Computed values

Q: What does DFT (PBEsol) give for TiTaWPt [P4mm]?
A: The (ρλ)_avg over directions is 11.45 10⁻¹⁶ Ω m², the product of resistivity and electron mean free path in the ab plane is 10.76 10⁻¹⁶ Ω m², the ρλ along the c-axis is 13.13 10⁻¹⁶ Ω m², the Voigt-Reuss-Hill Poisson ratio ν_VRH is 0.364, the speed of sound (longitudinal, polycrystalline) is 4.543 km/s and the speed of sound (shear waves, polycrystal) is 2.102 km/s.